First-principles data

[r²SCAN] rhombohedral Co17Y2, (10-11) surface, slab: large: S adsorption energy (r2SCAN) = -2.77 eV
[r2SCAN+rVV10] Cd2CuGaTe4 (I-42m), (001) surface: surface formation energy = 0.54 J/m2
[r²SCAN] Chevrel-phase Mo6S8Sm, (21-31) surface (remark: perhaps lowered by a distortion): surface formation energy = 0.72 J/m2
[PBEsol] SrMg6In4 (P-6m2): average surface energy of the equilibrium crystal shape = 0.667 J/m2, area fraction of the dominant facet family in the Wulff shape = 48 %, degree of flatness of the equilibrium particle shape = 1, particle elongation (Gibbs–Wulff construction) = 1.15, Wulff shape sphericity Ψ = 0.96, formation energy E_f of 5 nm NPs = -0.061 eV atom⁻¹
[r2SCAN+rVV10] YRu2CP (Cmcm), (132) surface: work function Φ = 3.87 eV
[r²SCAN] Li24Nb7O32Pt (R3m) (remark: the magnetic order is undecided): maximum local magnetic moment = 0.31 Bohr magnetons, saturation magnetisation μ_0M_s = 0.02 T, E(lowest non-FM order) − E(FM) = 0.0 meV per magnetic atom
[r2SCAN+rVV10] ordered In0.5Al0.5Sb (I-42d): magnetic moment = 0.00 μB per atom
[r²SCAN] In7AlP8 (F-43m), (100) surface: surface formation energy = 0.98 J/m2